Calculations on rock-salt CaO (Fm-3m) with r2SCAN+rVV10 yield a net magnetic moment of 0.00 μB per atom. Calculations on Ga4BaO7 (C2/c) with HSE06 yield a net magnetic moment of 0.00 μB per atom. Calculations on PbBa2O3 (P2_1/c) with HSE06 yield a net magnetic moment of 0.00 μB per atom. With HSE06+D3, we obtain for GeS2 (Ibam) a net magnetic moment of 0.00 μB per atom. With r2SCAN, we obtain for In3Al5O12 (Ia-3d) a net magnetic moment of 0.00 μB per atom. With r2SCAN, we obtain for Mn2FeSn3 (Cmmm) a net magnetic moment of 0.00 μB per atom. With r2SCAN+U, we obtain for Cs2NaCrF6 (R-3m) (remark: the magnetic order is undecided) a net magnetic moment of 0.30 μB per atom. Calculations on kusachiite (CuBi2O4) with r2SCAN yield a net magnetic moment of 0.00 μB per atom.